First-principles data

Task: estimate the HSE06 hybrid DFT result for a phosphorus substitutional on sulfur (site 3 of 3) in magnesium lanthanum aluminum sulfide (MgLa3AlS7) [P63] (substitution level 1/14).
Answer: calculated widest band gap in the vicinity of the Fermi level 1.381 eV, calculated HOMO-LUMO gap 1.252 eV, total spin magnetic moment of the cell 1 μ_B and largest on-site spin moment 0.420 μ_B

Task: estimate the HSE06 hybrid DFT result for the neutral hydrogen vacancy (site 1 of 4) in ZnN2H4Te [P21] (32-atom simulation cell).
Answer: calculated widest band gap in the vicinity of the Fermi level 2.010 eV, calculated HOMO-LUMO gap 2.010 eV and total spin magnetic moment of the cell 1 μ_B

Q: What does TM give for indium gallium aluminum arsenide (In2Ga2Al3As7) [Cm]?
A: The calculated widest band gap in the vicinity of the Fermi level is 0.583 eV and the calculated HOMO-LUMO gap is 0.583 eV.

Q: What does HSE06 hybrid DFT give for MoGe5N8 [Pm] (middle pair) (remark: doubtful: the moment doesn't fit the electron count, so bands are partly filled on this k-mesh)?
A: The calculated widest band gap in the vicinity of the Fermi level is 0.746 eV, the calculated HOMO-LUMO gap is 0.000 eV, the total spin magnetic moment of the cell is 2.5 μ_B and the largest on-site spin moment is 2.229 μ_B.

Task: estimate the HSE06 hybrid DFT result for Cs2H2SSe [P1].
Answer: calculated widest band gap in the vicinity of the Fermi level 3.887 eV and calculated HOMO-LUMO gap 3.887 eV

Q: What does HSE06 hybrid DFT give for SbPS4 [C2221]?
A: The calculated widest band gap in the vicinity of the Fermi level is 2.780 eV and the calculated HOMO-LUMO gap is 2.780 eV.

Task: estimate the rSCAN result for h-WO3 [P63/mcm].
Answer: calculated widest band gap in the vicinity of the Fermi level 1.393 eV and calculated HOMO-LUMO gap 1.393 eV
Measurements on WO3 (monoclinic, P21/c) find a band gap of 2.8 eV.

Q: What does HSE06 hybrid DFT give for a bismuth substitutional on selenium (site 1 of 4) in a sheet of HfZrS2Se2 (substitution level 1/12)?
A: The calculated widest band gap in the vicinity of the Fermi level is 0.595 eV and the calculated HOMO-LUMO gap is 0.000 eV.

Task: estimate the DD-r²SCANH result for a neutral indium antisite on the gallium site (site 3 of 3) in indium gallium arsenide (InGa6As7) [I-4m2] (28-atom simulation cell).
Answer: calculated widest band gap in the vicinity of the Fermi level 1.155 eV and calculated HOMO-LUMO gap 1.155 eV

Task: estimate the DD-r²SCANH result for a neutral Cs-on-Ag antisite in Cs2LuAgCl6 [Fm-3m] (40-atom cell).
Answer: calculated widest band gap in the vicinity of the Fermi level 7.098 eV and calculated HOMO-LUMO gap 7.098 eV

Task: estimate the TPSSh result for the neutral scandium vacancy (site 2 of 2) in scandium palladium silver oxide (Sc3PdAg3O8) [C2/m] (30-atom simulation cell) (remark: doubtful: the moment doesn't fit the electron count, so bands are partly filled on this k-mesh).
Answer: calculated widest band gap in the vicinity of the Fermi level 0.286 eV, calculated HOMO-LUMO gap 0.000 eV, total spin magnetic moment of the cell 2 μ_B and largest on-site spin moment 0.633 μ_B

Q: What does HSE06 hybrid DFT give for S substituting for O (3-fold site) in Ca4Al6O13 [I-43m] (3.85% S)?
A: The calculated widest band gap in the vicinity of the Fermi level is 4.863 eV and the calculated HOMO-LUMO gap is 4.863 eV.